DFT results

PET-OMAD-S (machine-learned potential) predicts that Sr3Ag2Zn2Sb4 (P-3m1) (+2.25% shear strain between [1-100] and [0001]) has a ΔE vs. the undeformed cell of 0.802 meV atom⁻¹ and a shear stress σ_s of 0.393 GPa.
PET-OMat-S (machine-learned potential) gives paramontroseite vanadium dioxide ([001] axis strained uniaxially by +1%) (remark: doubtful: it relaxed to a cell whose proportions differ from the given one's by over 8%) a ΔE vs. the undeformed cell of 0.292 meV atom⁻¹ and a σ (uniaxial, tension positive) of 0.787 GPa.